{"formula": "Mg4Sn3GeAs8", "sg": "P1", "case": "under uniaxial strain of +2% in the [001] direction", "xc": "HSE", "calculated bandgap energy [eV]": 1.32}
{"formula": "TcF6", "sg": "R-3", "case": "at 4 GPa", "xc": "v2-sregTM", "calculated bandgap energy [eV]": 0.00}